crystal; space group; system; functional; remark; result
t-zirconium dioxide; -; Ir substitutional on Zr (Ir(Zr)); HSE06; -; "nearest-neighbor Ir-O distance (charge state -3) 2.00 Å; displacement of Ir from the lattice site in charge state -3 1.26 Å"
MeSO3H adsorbed on amorphous Si2N2O with 1.7 NH2, 3.4 OH and 3.4 NH per nm²; -; coverage 0.85 per nm², reacted: split into CH3SO3 (unbound) and H (on N), 1 O-H bond opened; HSE06-D3//r2SCAN+rVV10; "not checked against measurements; one small patch, and a learned potential made the glass; the surface is metastable, as it has a lower form; other products may be lower"; reaction energy for chemisorption from the gas, with reaction at the surface (negative = exothermic) -1.54 eV
Zr on Ru's site in amorphous Ru50Ta50; -; mean over sites; RPBE on r2SCAN geometries; "not checked against measurements; a learned potential made the glass; only 2 sites gave a value; sites were chosen for an easy hop of the host's atom"; E_m into a neighbouring V_Ru 0.12 eV
Si(OSiH₃)₂F–OSiH₃ + H2O (aqueous Si–O cleavage assisted by H₂SO₄, SiO₂ cluster model); -; 3 further explicit waters, etchant at 1 mol/L, its parts already together, associative path; ωB97M-V/SMD//B3LYP-D4; this method missed its lab check; "ΔG_RC relative to isolated reactants (T = 25 °C) 31.3 kJ mol⁻¹; G(TS1) − G(separated reactants) for Si–O formation at 25 °C 63.2 kJ mol⁻¹; relative Gibbs energy of intermediate 1 (adduct, 25 °C, separated reactants = 0) 57.9 kJ mol⁻¹; ΔG(TS2, 2 H transfers) vs. separated reactants at 25 °C 75.2 kJ mol⁻¹; ΔG of the second intermediate vs. separated reactants (adduct, 25 °C) 65.5 kJ mol⁻¹; G(TS3, Si-O breaking) − ΣG(isolated reactants) at 25 °C 67.6 kJ mol⁻¹"
aqueous cleavage of the Si-Si bond of Si(OH)-Si across the dimer of a nine-atom cage cut from Si(100) and capped with H (a cluster model of silicon) by HF; -; 3 further explicit waters, etchant at 1 mol/L, associative path; ωB97M-V/C-PCM//B3LYP-D4; "this method missed its lab check; the change with temperature is unreliable"; common logarithm of the transition-state theory (TST) rate per bond per second in 1 molar etchant at 80 °C 1.3
diamond cubic silicon; -; Fe–H complex (Feᵢ–Hᵢ), charge +2, Cs symmetry, atom: the defect's H, with 2 Si as neighbours; r2SCAN; further local modes may be missing; "Einstein frequency along the stiffest axis (all other atoms fixed) 2004 cm^-1; Einstein-oscillator wavenumber ν̃_E for one atom vibrating along its second-stiffest axis in an otherwise rigid lattice 458 cm^-1; Einstein-oscillator wavenumber ν̃_E for one atom vibrating along its axis of smallest force constant in an otherwise rigid lattice 340 cm^-1"
amorphous Ga-Zn oxide (Ga:Zn = 1:5); -; "Zn atom (bonded to 3 O; to 4 O without the defect; 2.76 Å from the defect) at an O vacancy holding two H (charge +2; as one H on metal and a hydroxyl; the missing O was bonded to 4 Zn; nearest metals Zn at 2.1 Å, Zn at 2.2 Å, Zn at 2.3 Å, Zn at 2.8 Å and Zn at 3.7 Å)"; HSE06 on r2SCAN geometries; "such values missed their lab check; a learned potential made the glass"; ⁶⁷Zn quadrupolar coupling constant C_Q 57.7 MHz
amorphous 4:2:3 indium-gallium-zinc oxide; -; "In atom (bonded to 6 O; 3.75 Å from the defect) at an O vacancy (charge +2; the missing O was bonded to 1 In, 2 Ga and 1 Zn; nearest metals In at 2.2 Å, Ga at 2.2 Å, Ga at 2.4 Å, Zn at 3.1 Å and Ga at 3.2 Å)"; r2SCAN; "such values missed their lab check, which had only other elements; a learned potential made the glass; the structure isn't a minimum in HSE06"; "¹¹⁵In C_Q 159 MHz; electric-field-gradient (EFG) asymmetry η 0.61"
polar orthorhombic (Pca21) HfO2 with Sr on 3.12% of the cation sites and compensating vacancies on 1.56% of the O sites; -; (111) film at +3% biaxial strain, one quasi-random Hf31SrO63 cell, single domain, axis 1 the long one and 3 along the polarization as counted from fluorite; r2SCAN; "not checked against measurements; functionals disagree widely"; 33 component of the piezoelectric stress tensor e -2.96 C m⁻²
bond cleavage in SiCl₃OH* yielding SiCl₃* and OH* on a hexagonal MoSi₂(101̄1) surface terminated by Si atoms; -; -; RPBE//rev-vdW-DF2; -; E_TS − E(gas-phase reactant) 1.07 eV
planar fault with fault vector ≈ [0.67 -0.67 0.5] obtained by relaxing the 1/2[1 1̄ 1](1 1 0) APB in CsCl-type IrAl; -; -; PBEsol with spin–orbit coupling + Landauer transport; "the same calculation in r2SCAN missed its lab check on pure metals' clean boundaries; it slid to another displacement vector as it relaxed"; "AR 9.36 fΩ m²; electron reflection coefficient R (mean) 74.1 %; area-normalized Landauer conductance 0.07919 ×10¹⁵ S/m²"
gas-phase abstraction reaction of H atoms with Zn(CH₃)₂ to give Zn(CH₂)(CH₃) and H₂; -; -; ωB97X-D3(BJ); -; "q_Zn (Hirshfeld, product 1) 0.46 e; length of the new H-H bond in the second product 0.76 Å; MBO of the newly formed H–H bond in the second product 1.00"
zinc-blende gallium phosphide; -; P vacancy (V(P)), charge -1, atom: Ga with 3 P at 2.38 to 2.58 Å and 1 Ga at 2.77 Å, 2.0 Å from the defect; r2SCAN ΔSCF; such values missed their lab check, which had only other elements; "Ga 2p binding energy shift with respect to the pristine bulk -0.58 eV; initial-state term of ΔE_B(Ga 2p) (defective minus perfect crystal) -0.42 eV; final-state contribution to the Ga 2p core-level shift relative to the perfect crystal -0.16 eV"
bare C54-TiSi2(001); -; "MoCl5 adsorbed on a full inhibitor layer of (dimethylamino)trimethylsilane (bound by SiMe3(NMe2) → SiC3H9* + C2H6N*; 1.3 per nm²), 1.57 nm² cell"; optB88-vdW//r2SCAN+rVV10; "not checked against measurements; includes a rearrangement of the surface; the slab has a lower form"; molecular ΔE_ads (negative for binding) -6.47 eV
amorphous SiO₂ with a surface OH concentration of 4.1 × 10¹⁴ cm⁻²; -; "etch step (*O)Si(OH)3 + H2O(g) → *OH + Si(OH)4(g) (H2O breaking the last Si-O back bond; once the site has reacted with 2 H2O), at the Si that starts bonded to O at 1.61, O at 1.61, O at 1.63 and O at 1.65 Å, whose 1.63 Å bond breaks, 1.45 nm² cell"; RPBE//r2SCAN+rVV10; "r2SCAN+rVV10 missed its lab check on barriers; one patch of a glass that a learned potential made; one site of one small amorphous model; the surface is metastable, as it has a lower form"; "barrier height ΔE‡ above the adsorbed pre-reaction complex 2.04 eV; ΔE_TS vs. isolated reactants 1.64 eV; backward activation energy E_a,b (adsorbed products as reference) 1.85 eV"
adsorbate-free Si(001)-(2×1); -; "reaction SiH4(g) → SiH3* + H* (dissociative adsorption; SiH3 goes to the Ge atom and H to the Si atom) at neighbouring atoms of two dimers in one row (bare Si and bare Ge), 2.36 nm² cell"; r2SCAN+rVV10; -; "TS distance between the Si and Ge atoms that become bonded 2.87 Å; TS distance between the H and Si atoms that become bonded 1.72 Å; transition-state interatomic distance of the Si–H bond broken in the reaction 1.72 Å; lower bound on ν_imag at the transition state 269 cm^-1"
Al(CH₃)₃I adsorbate on Al₃Ta(110), Al-terminated; -; -; RPBE//rev-vdW-DF2; the same calculation in rev-vdW-DF2 missed its lab check; ΔE_form (ref. Al(s), CH₄(g), HI(g), H₂(g)) 0.65 eV
gas-phase reaction LaI2 → LaI + I; -; -; ωB97M-V//PBE0-D3(BJ); "not checked against measurements; spin-contaminated; a ground state's spin is unsure"; "bond dissociation enthalpy, ΔH_298 357.2 kJ mol⁻¹; reaction Gibbs free energy at 298 K and 1 bar 326 kJ mol⁻¹; reaction Gibbs free energy at 500 K and 1 bar 304 kJ mol⁻¹; reaction Gibbs free energy at 700 K and 1 bar 282 kJ mol⁻¹"
Al–Cl bond cleavage in Al(CH₃CH(CH₂)CH₃)3Cl* to give Al(CH₃CH(CH₂)CH₃)3* and Cl* on the Al-terminated (110) surface of Al₃Ti; -; -; r2SCAN+rVV10//rev-vdW-DF2; this method puts whole depositions too far uphill; Δ_rE for separately adsorbed species 0.04 eV
amorphous Ga₂O₃; -; "H atom (neighbours Ga at 1.52 Å (which has 4 O); nearest O at 2.40 and 2.55 Å) at an O vacancy holding one H (charge -1; as H on metal; the missing O was bonded to 3 Ga; nearest metals Ga at 1.6 Å, Ga at 1.6 Å, Ga at 2.1 Å, Ga at 3.3 Å and Ga at 3.4 Å)"; HSE06 on r2SCAN geometries; "such values missed their lab check, which had only other elements; a learned potential made the glass; metals trap two of the electrons, and in HSE06 such forms are almost never as stable as charge +1"; "²H quadrupole coupling constant C_Q 0.088 MHz; electric-field-gradient (EFG) asymmetry η 0.08"
β-Si3N4(0001) with 6.0 OH and 6.0 NH per nm²; -; reaction N-H* + RuCp2 → N-Ru(C5H5)* + CpH (RuCp2 = bis(cyclopentadienyl)ruthenium), 1.50 nm² cell, gas at 10 Pa; transition-state theory on rev-vdW-DF2//r2SCAN+rVV10; "this method missed its lab check on sticking probabilities; a higher saddle may lie on the way; a lower path may exist; a structure isn't fully relaxed; the slab has a lower form; with estimated vibrations"; "common logarithm of the net per-site reaction rate in s⁻¹ at 150 °C, competition from other reactions ignored -27.0; common logarithm of the net per-site reaction rate in s⁻¹ at 250 °C, competition from other reactions ignored -21.9; common logarithm of the net per-site reaction rate in s⁻¹ at 350 °C, competition from other reactions ignored -18.4; common logarithm of the net per-site reaction rate in s⁻¹ at 450 °C, competition from other reactions ignored -15.8"
α-aluminum oxide; -; Se substitutional on O (Se(O)), with the pure elements as reservoirs; r2SCAN with HSE06 band edges; not checked against measurements; "defect formation enthalpy with the Fermi energy at midgap 9.56 eV; most stable charge state with the Fermi level at midgap 0.00 e"
(100)-oriented orthorhombic Hf₀.₅Zr₀.₅O₂ on amorphous SiO₂; -; mean line of the regular O atoms inside the amorphous SiO2 in a stack; r2SCAN ΔSCF on HSE06 geometries; "one small model of the interface; the alloy is an ordered stand-in; includes this model's interface dipole"; O 1s photoelectron peak shift in binding energy, zeroed at the mean line within the orthorhombic Hf₀.₅Zr₀.₅O₂ film 1.93 eV
vanadium aluminum carbide; P6₃/mmc, #194; Co substitutional on vanadium (Co(V)); r2SCAN; not checked against measurements; dissolution energy of Co with elemental bulk Co and V as reference states 1.77 eV